Calculated properties

According to r2SCAN+rVV10, monoclinic P21/c HfO$_2$ with 6.25% cation-site Ho doping and 1.56% of O sites vacant for charge compensation (stress-free, one quasi-random Hf30Ho2O63 cell) has an average QTAIM atomic charge of Ho of 2.20 e, an average QTAIM atomic charge of Hf of 2.72 e and an average QTAIM atomic charge of O of -1.36 e.